| formula | symmetry | system | functional | remark | result |
|---|---|---|---|---|---|
| MnGeN2 | P63/mmc | - | DFT-r2SCAN | without LO-TO splitting | top optical phonon 748 cm-1 |
| yuanjiangite (AuSn) | - | +3% [1-100] uniaxial strain, lateral dimensions fixed | DFT-HSE06 | - | density of states within about 0.2 eV of the Fermi level 0.323 states/eV per atom; mean Fermi velocity 11.50 10⁵ m/s; energy relative to the unstrained cell 5.922 meV/atom; uniaxial stress, positive in tension 2.637 GPa |